titanium aluminum carbide Ti₂AlC (P6₃/mmc), calcium-for-aluminum substitution (Ca_{Al}) | optB86b-vdW on r2SCAN geometries (remark: not checked against measurements) | Ca impurity formation energy, referenced to bulk Ca and bulk Al 2.15 eV
gallium nitride GaN, calcium-for-gallium substitution complexed with a silicon-for-gallium substitution (Ca_{Ga}–Si_{Ga}), charge +1, spin 1/2, about C1 symmetry, nucleus: Si with 4 N at 1.73 to 1.80 Å, part of the defect, 5.36 Å from the atom with the most spin | HSE06 | spin-up minus spin-down electron count in the atom's Voronoi cell 0.000 electrons
atomic N on the Mo/Si-terminated tetragonal MoSi2(110) surface, 1.9 N atoms per nm², energetically preferred site | rev-vdW-DF2 | largest host-lattice atomic displacement u_max 0.21 Å | host-lattice distortion energy E_dist 0.34 eV
amorphous 3:2:1 indium-gallium-zinc oxide, O atom (neighbours Ga at 1.91 Å (which has 5 O), In at 2.19 Å (6 O), In at 2.20 Å (5 O), In at 2.23 Å (5 O); 2.5 Å from the defect) at interstitial H (charge -1; as H on metal; nearest metals In at 1.8 Å, In at 2.2 Å, Zn at 2.8 Å, In at 3.2 Å and Ga at 3.4 Å) | HSE06 on r2SCAN geometries (remark: such values missed their lab check; a learned potential made the glass; usually not the lowest form at this charge) | NQCC C_Q for ¹⁷O -1.63 MHz | electric-field-gradient (EFG) asymmetry η 0.46
Al₃Ir intermetallic (P6₃/mmc), unsupported 0.46-nm-thick nanosheet with (101̄0) faces, made, 4 atomic planes thick, aluminum outermost on each side | PBEsol on rescaled r2SCAN geometries (remark: this method missed its lab check on elements' work functions; partly reconstructed from the ideal cut) | WF 4.40 eV
interstitial H near the interface of amorphous Al2O3 on SnO(001), 5.3 Å into SnO from interface 2, charge +1 configuration bonded to 1 O, charge -1 configuration bonded to 2 Sn | HISS (remark: one site in one model; one charge is only metastable; the same calculation in HSE06 missed its lab check) | (+1/0) charge transition level above the VBM of SnO 0.95 eV | (+1/-1) charge transition level above the VBM of SnO 0.56 eV
clean (111) surface of iridium, band of the skeletal bend at N bonded to two C and two Ir (mixed with the rock of CH3 bonded to N; the highest in wavenumber of 3 such; one mode per cell) at the reacting site before the step SiMe3* → SiMe2* + Me* (earlier: SiMe3(NMe2) dissociates at its bond to NMe2), 1.0 nm² per periodic cell | rev-vdW-DF2 (remark: such values missed their lab check in r2SCAN+rVV10) | ω_harm 520 cm⁻¹
lattice diffusion of Nb in Rh | PBEsol (remark: the same calculation in r2SCAN missed its lab check) | energy of Nb in the substitutional position above its ground-state configuration there 0.00 eV | energy of substitutional Nb paired with an Rh-site vacancy, relative to the lowest-energy Nb state there 1.94 eV